{"compound": "V4CN3", "space_group": "Pm-3m", "method": "SevenNet-l3i5 (machine-learned potential)", "aggregate compressional wave velocity VP [km s⁻¹]": 8.170, "transverse sound velocity vt of the polycrystalline aggregate [km s⁻¹]": 3.328, "Debye characteristic temperature from elastic data [K]": 543.5}
{"compound": "InAlO3", "space_group": "I4/mcm", "method": "PBE", "remark": "doubtful: it includes the strain energy of another functional's geometry", "E_f [eV atom⁻¹]": -2.0}